Simulation summary

compound; symmetry; functional; result
hexagonal BeScB; P63/mmc, hexagonal; DFT (r2SCAN); cell volume per atom 11.6 Å³/atom
monoclinic FeCuCl4; C2/c, monoclinic; r2SCAN+U; "crystal density 3.31 g/cc; energy above the convex hull of competing phases 22 meV atom⁻¹"